First-principles data

bare Cu(111), ordered monolayer of the carboxylic acid C12H22O2 (R-COOH → RCOO* + ½ H2, R = undec-10-enyl)
functional: rev-vdW-DF2
remark: this kind of calculation missed its lab check
packing density with the lowest energy per molecule among 3.64, 4.55 and 5.21: 3.64 molecules/nm²

gas-phase dissociative ionization e⁻ + MoCp(CO)3 → MoCp(CO)2 + CO⁺ + 2 e⁻
functional: PBE0-D3(BJ)//ωB97X-D3(BJ)
remark: not checked against measurements
Eth (thermochemical, 0 K): 16.18 eV

atomic C adsorbed on Ru(0001) precovered with 5.9 CO per nm², 1.02 nm² cell
functional: optB88-vdW//rev-vdW-DF2
remark: the same calculation in rev-vdW-DF2 missed its lab check on clean surfaces
E_f (vs. CH4(g), H2(g)): 1.30 eV
adsorption energy relative to that on the clean surface (positive = destabilized): 0.15 eV

amorphous In-Ga-Zn oxide (In:Ga:Zn = 5:1:6), O atom (bonded to 2 In and 2 Zn; 2.97 Å from the defect) at interstitial H (charge -1; as H on metal; nearest metals In at 1.9 Å, In at 1.9 Å, In at 2.8 Å, Zn at 3.0 Å and Zn at 3.2 Å)
functional: r²SCAN
remark: such values missed their lab check; a learned potential made the glass; usually not the lowest form at this charge
oxygen-17 quadrupolar coupling C_Q: 4.03 MHz
asymmetry parameter of the nuclear quadrupole interaction: 0.24

heavily thallium-doped silicon (Fd-3m, 3.12% of sites substituted, 1.5×10²¹ cm⁻³), periodic dopants in the neutral charge state, lattice vectors of the r2SCAN-relaxed undoped host, spin-orbit effects omitted
functional: r²SCAN
remark: the same calculation in HSE06 missed its lab check
optical effective mass of the undoped host at the same hole concentration in the rigid-band approximation: 0.393 m_e
bare plasma energy for the same number of holes in the rigid bands of the undoped host: 2.33 eV

tetragonal LaB2C2 in P4/mbm, r2SCAN lattice parameters and atomic positions
functional: PBEsol + Boltzmann transport with a constant mean free path
remark: not checked against measurements
three-axis average of the transverse orbital MR at a field-mean free path product of 100 T nm: 0.46 %
three-axis average of the transverse orbital MR at a field-mean free path product of 1000 T nm: 15 %
three-axis-averaged longitudinal orbital magnetoresistance at Bλ = 100 T·nm: 0.078 %
three-axis-averaged longitudinal orbital magnetoresistance at Bλ = 1000 T·nm: 3.0 %

cleavage of the SiF–O bond in gas-phase SiOF
functional: ωB97M-V//ωB97X-D3(BJ)
remark: not checked against measurements
bond strength (BDE, 0 K): 5.60 eV

zinc-blende Ge0.5Si0.5, interstitial aluminum atom, ordered cell, defect charge +1, scattering by free carriers not included
functional: PBEsol (partly with r2SCAN force constants) + T-matrix and Boltzmann transport
remark: the same calculation in r2SCAN missed its lab check on dopants that give free carriers; from a small supercell, whose images affect the defect strongly; the real, disordered material conducts heat much less well
defect concentration nd that lowers κL by 10% at 300 K: 9.7e+18 cm⁻³
defect concentration nd that lowers κL by 50% at 300 K: 1.5e+20 cm⁻³